With DFT (r2SCAN), we obtain for Zr_Nb (site 3 of 3) in Nb5Ru6Pt intermetallic (space group C2/m, #12) (1/10 substitution) a DOS near E_F (about ±0.4 eV) of 0.641 states/eV per atom. Calculations on Cr_V (15-fold site) in vanadium carbide V3C (space group Cmcm, #63) (1/18 substitution) with DFT-PBEsol yield a DOS near E_F (about ±0.4 eV) of 0.582 states/eV per atom. With hybrid DFT (HSE06), we obtain for Pb_Ti in Ni3Sn-type Ti3In (1/18 substitution) (remark: doubtful: the average over energy may be far from the value at the Fermi level itself, and can even change the other way) a DOS near E_F (about ±0.4 eV) of 0.699 states/eV per atom. With HSEsol, we obtain for Cu_Pt in Cr3Si-type Nb3Pt (1/8 substitution) a DOS near E_F (about ±0.4 eV) of 0.777 states/eV per atom. Calculations on Sb substituting for Si in SrNiSi2 (space group R-3m) (1 in 16) with DFT (LDA) yield a DOS near E_F (about ±0.4 eV) of 0.339 states/eV per atom. Calculations on B_C (next to 3 Hf and 3 Zr) in Hf3Zr2C2N3 (space group Cm, #8) (1/6 substitution) with DFT (r2SCAN) yield a DOS near E_F (about ±0.4 eV) of 0.236 states/eV per atom. With DFT-PBEsol, we obtain for Tl_Sn in ScCuSnSe2Te (space group Cmcm, #63) (1/6 substitution) a DOS near E_F (about ±0.4 eV) of 0.178 states/eV per atom. Calculations on Ga3AlN2P2 (space group R3m, #160) with hybrid DFT (HSE06) yield a DOS near E_F (about ±0.4 eV) of 0.040 states/eV per atom.